Simulation summary

compound & space group & method & remark & energy of mixing from WV2 and MnV2 in the Fd-3m structure [meV/atom] \\
\hline
Mn3WV8 & P-4m2 & AM05 & doubtful: it includes the strain energy of another functional's geometry & 25.91 \\